Compound & Space group & Functional & Result \\
\hline
Ba3SeTe2 & Immm & vdW-DF3-opt2 & V/N 40 Å3/atom \\
CuLu3Sb2Te2 & P-4m2 & HSE06 & CBM effective mass 0.95 m₀ \\